Calculated properties

gas-phase reaction Ga(OH)2 → Ga(OH) + OH by ωB97M(2)//PBE0-D3(BJ) (remark: not checked against measurements) → bond dissociation enthalpy at 298 K 213.0 kJ/mol
gas-phase reaction Si(tBu)(OMe)3 → Si(OMe)3 + tBu by PBE0-D3(BJ) → bond dissociation enthalpy at 298 K 339.7 kJ/mol, reaction entropy at 298 K and 1 bar 205 J/(mol K)
gas-phase reaction Sn(NMe2)(OiPr)3 → Sn(NMe2)(OiPr)2 + OiPr by PBE0-D3(BJ) (remark: not checked against measurements) → bond dissociation enthalpy at 298 K 288.4 kJ/mol, reaction entropy at 298 K and 1 bar 221 J/(mol K)
gas-phase reaction ZrCl3(acac) → ZrCl2(acac) + Cl, acac: acetylacetonato by ωB97M(2)//PBE0-D3(BJ) (remark: not checked against measurements) → bond dissociation enthalpy at 298 K 414.5 kJ/mol